Q: What does rev-vdW-DF2 give for the reaction NH3* → NH2* + H* on Ir(111) precovered with 9.7 O per nm² (1.03 nm² cell) (remark: not checked against measurements; the layer rearranges into a higher form than its reference, and a lower one may exist; the search may have missed a lower arrangement of the layer)?
A: The ΔEr (each adsorbed species calculated separately) is 1.48 eV.

Q: What does RPBE//rev-vdW-DF2 give for the conversion of surface-bound CH₃CH₂I to surface-bound C₂H₅ and one I adatom on Rh(111) with acac preadsorbed at an areal density of 1.9 nm⁻² (1.57 nm² cell, acac: acetylacetonate) (remark: not checked against measurements)?
A: The ΔEr (each adsorbed species calculated separately) is -1.09 eV.

Q: What does r2SCAN+rVV10//rev-vdW-DF2 give for the reaction AlH(CH3)2* → AlH(CH3)* + CH3* on Al-terminated RuAl(100) precovered with 1.9 chd per nm² (1.61 nm² cell, chd: 1,3-cyclohexadiene) (remark: this method puts whole depositions too far uphill)?
A: The ΔEr (each adsorbed species calculated separately) is 0.67 eV.

Q: What does rev-vdW-DF2 give for the reaction NiH(tmeda)Cl* → Ni(tmeda)Cl* + H* on Al-terminated NiAl(100) (tmeda: tetramethylethylenediamine) (remark: this method puts whole depositions too far uphill)?
A: The ΔEr (each adsorbed species calculated separately) is 0.10 eV.